1. bare Mo(110) versus 4H-SiC(0001), with one OH on each top Si atom, initial uptake of MoO2Cl2 after the inhibitor aniline (100 Pa; a layer with a one-molecule gap in each cell wherever it stays), precursor at 10 Pa: transition-state theory on r²SCAN+rVV10 (no better than guessing on published processes) (remark: this method missed its lab check on sticking probabilities; first steps on ideal surfaces, not a film's selectivity; this approach missed its lab check on selectivity; uptake on Mo(110) may be too high; uptake on hydroxylated SiC is rough) log10 of the uptake rate ratio, Mo(110) versus hydroxyl-terminated SiC, 250 °C 8.4, log10 of the uptake rate ratio, Mo(110) versus hydroxyl-terminated SiC, 400 °C 7.8, log10 of the uptake rate ratio, Mo(110) versus hydroxyl-terminated SiC, 550 °C 7.5